First-principles data

crystal	symmetry	system	theory	cell volume per atom [A^3/atom]
In2O6Zn3	R3m, no. 160	+1.5% biaxial strain parallel to (0001)	r2SCAN0	13
Cd5MgSe4Te2	P31m, no. 157	-	r²SCAN	30